Computed values

r2SCAN meta-GGA gives silver at the cerium position in cubic CeO$_2$ (remark: this charge state isn't settled) a d_min(Ag–O), q = +5 of 1.93 Å and a displacement of Ag from the lattice site in charge state +5 of 0.96 Å.
r2SCAN meta-GGA predicts that Ag(Ti) in rhombohedral BTO has a d_min(Ag–O), q = -2 of 2.15 Å, a displacement of Ag from the lattice site in charge state -2 of 0.10 Å, a d_min(Ag–O), q = -3 of 2.24 Å and a displacement of Ag from the lattice site in charge state -3 of 0.04 Å.